- otherwise H-covered Si(001)-2×1, band of the antisymmetric deformation of GeH3 bonded to Ge (4 modes per cell) at the reacting site after the step Ge2H6(g) → GeH3* + GeH3* (at the two atoms of one dimer (bare Ge and bare Ge)), 2.4 nm² cell: r2SCAN+rVV10 (remark: the product may have lower forms) intensity-weighted ⟨ν̃_harm⟩ 875 1/cm, harmonic vibrational frequency upon H-to-D isotopic substitution 622 1/cm
- hydroxyl-covered monoclinic ZrO2(-111) with 4.5 bridged OH groups per nm², band of the symmetric C-H stretch of CH3 bonded to Si (3 modes per cell) at the reacting site after the step O-H* + SiMe3(NMe2) → O-SiMe3* + HNMe2, cell area 1.3 nm²: r2SCAN+rVV10 (remark: such values missed their lab check in r2SCAN+rVV10; the product may have lower forms) intensity-weighted ⟨ν̃_harm⟩ 3000 1/cm, anharmonic wavenumber estimated from a Morse potential 2872 1/cm, harmonic vibrational frequency upon H-to-D isotopic substitution 2156 1/cm
- monoclinic HfO2 in P21/c, Si on Hf's site next to Sn on Hf's site, charge -2, C1 symmetry, local vibrational mode: the 2nd highest of 3: PBEsol at r2SCAN's lattice (remark: its lab check passed, but had no case like this; the structure may be metastable in r2SCAN) harmonic frequency 854 1/cm
- 4H-carborundum in P6_3mc, carbon–hydrogen defect pair (C_i–H_i), 4H polytype, charge -1, C1 symmetry, local vibrational mode: the 5th highest of 7 found about its light atoms, mainly a stretch of Si-C: r2SCAN (remark: further local modes may be missing) harmonic frequency 1039 1/cm, harmonic wavenumber ν̃ with the defect's carbon-12 atom replaced by carbon-13 1031 1/cm, ω_harm (¹²C → ¹³C at one C 1.46 Å from defect C) 1023 1/cm
- (0001)-oriented β-Si3N4 with 6.0 NH2 and 6.0 NH surface species per nm², band of the Hf-N stretch of N bonded to two C and Hf (mixed with the torsion of CH3 bonded to N; one mode per cell) at the reacting site after the step N-H* + HfCp(NMe2)3 → N-Hf(C5H5)(NMe2)2* + HNMe2, cell area 1.5 nm²: r2SCAN+rVV10 (remark: such values missed their lab check in r2SCAN+rVV10; the product may have lower forms; less sure, as it couples to atoms that were held) harmonic vibrational frequency 312 1/cm, harmonic vibrational frequency upon H-to-D isotopic substitution 273 1/cm
- α-quartz silicon(IV) oxide, boron–magnesium defect pair (BSi–MgSi), charge -1, C1 symmetry, local vibrational mode: the 3rd highest of 4, in a phonon gap: RPBE at r2SCAN's lattice (remark: its lab check passed, but had no case like this) harmonic frequency 895 1/cm
- clean Si0.5Ge0.5(001)-2×1, band of the Si-H stretch of SiH bonded to two Ge and Si (one mode per cell) at the reacting site after the step SiH2Cl2(g) → SiHCl2* + H* (at the two atoms of one dimer (bare Si and bare Si)), cell area 2.5 nm²: r2SCAN+rVV10 (remark: the product may have lower forms) harmonic vibrational frequency 2160 1/cm, anharmonic wavenumber estimated from a Morse potential 2081 1/cm, harmonic vibrational frequency upon H-to-D isotopic substitution 1554 1/cm
- alpha-Al2O3 in R-3c, C on O's site, charge -2, C1 symmetry, local vibrational mode: the 2nd highest of 2: RPBE at r2SCAN's lattice (remark: its lab check passed, but had no case like this; may lie within the host's longitudinal optical band) harmonic frequency 904 1/cm